At the PBEsol level, AsCaCdH [P63mc] ([11-20] axis strained uniaxially by +1.5%) (remark: doubtful) shows a static dielectric constant of 17.0.
At the r2SCAN level, LiGaSTe [I212121] shows a lattice constant a of 5.826 Å, a lattice constant b of 6.138 Å, a lattice constant c of 10.96 Å, a density of 4.006 g/cm³, a mean distance to the nearest neighbour of 2.435 Å and a mean distance from Te to its 4 nearest neighbours of 2.666 Å.